PtGaAl4 (space group I41/amd), (110) surface, 10.5 Å film; DFT-r2SCAN; surface energy 1.35 J/m²
body-centered cubic vanadium metal, Pb$_{\mathrm{V}}$ defect, 1/54 substitution; LDA+SOC (remark: doubtful); substitution energy 0.73 eV